compound & case & method & remark & result \\
\hline
wurtzite GaN & Fe–Li complex (FeGa–LiGa), charge +1, spin 3, about Cs symmetry, nucleus: Ga with 4 N at 1.93 to 1.95 Å, 4.54 Å from the atom with the most spin, mean of 2 alike & HSE06 & may be spin-contaminated & C_Q(⁶⁹Ga) 14.4 MHz; EFG asymmetry parameter η 0.11; atomic spin population (Voronoi partitioning) -0.006 electrons; s-projected spin magnetization within the atom's PAW sphere -0.006 electrons; N_p↑ − N_p↓ in the atom's PAW sphere -0.011 electrons; d-orbital spin population in the atom's PAW sphere 0.009 electrons \\
monoclinic Ga2O3 & Hf–Li complex (HfGa–LiGa), charge 0, spin 1/2, on the Ga site with 6 O at a mean 2.00 Å and the Ga site with 6 O at a mean 2.00 Å, about C1 symmetry, nucleus: Ga with 4 O at 1.80 to 1.88 Å, 3.3 Å from the atom with the most spin & DD-PBE0 on HSE06 geometries & - & C_Q(⁶⁹Ga) 20.1 MHz; atomic spin population (Voronoi partitioning) -0.002 electrons \\